Calculated properties

formula	space group	theory	formation energy [eV/atom]
Rb2PbNiCl6	Fm-3m	r²SCAN+U+rVV10	-1.6
CaEuTi2N4	Pmm2	r2SCAN	-1.6